According to HSE, copper substituting for gallium in wurtzite gallium mononitride [#186] (charge 0, spin 1, about Cs symmetry, nucleus: Ga with 4 N at 1.91 to 1.95 Å, 3.22 Å from the atom with the most spin, mean of 2 alike) (remark: the isotropic part lacks core polarization) has an isotropic ⁶⁹Ga hyperfine coupling a of -9.30 MHz and an axial ⁶⁹Ga hyperfine coupling b (A∥ = a + 2b) of 0.66 MHz.